First-principles data

DFT (PBE) run on B4BaIr4(110) [P4_2/n, no. 86] finished: surface energy = 1.3 J m-2
DFT (r2SCAN) run on HgNTi2(10-13) [P6_3/mmc, no. 194] finished: surface energy = 1.8 J m-2
DFT (r2SCAN) run on O2SSc2(10-10) [P6_3/mmc, no. 194] finished: surface energy = 0.9 J m-2
DFT (r2SCAN) run on HPt2Ti(001) [I-4m2, no. 119], another cut finished: surface energy = 0.8 J m-2
r²SCAN+rVV10 run on ReRhZr2(211) [Fm-3m, no. 225] finished: surface energy = 2.8 J m-2
optB86b-vdW run on PbOF [P2/c], (11-1) surface (remark: may be polar) finished: surface energy = 0.6 J m-2
DFT (PBE) run on antifluorite PRh2(111) finished: surface energy = 1.5 J m-2
r²SCAN+rVV10 run on TaV(111) [Cmmm, no. 65] finished: surface energy = 2.7 J m-2
r²SCAN+rVV10 run on half-Heusler PdSbY(100), another cut (remark: may be polar) finished: surface energy = 1.4 J m-2
DFT (r2SCAN) run on Al6As8BeZn(11-20) [P3m1, no. 156] finished: surface energy = 0.7 J m-2
r²SCAN+rVV10 run on ZrCu2Zn [Fm-3m], (211) surface finished: surface energy = 2.1 J m-2
DFT (r2SCAN) run on HfZr2(10-11) [P-6m2, no. 187] finished: surface energy = 1.8 J m-2
DFT (r2SCAN) run on La2Rh3Sc(001) [Immm, no. 71] finished: surface energy = 0.6 J m-2
DFT (r2SCAN) run on AsK2Pd3(0001) [P6_3/mmc, no. 194] finished: surface energy = 0.2 J m-2
DFT (r2SCAN) run on LaIrGaSnSi [P4/nmm], (100) surface finished: surface energy = 1.0 J m-2
r²SCAN+rVV10 run on AcAlN2(11-22) [P3_121, no. 152] finished: surface energy = 1.9 J m-2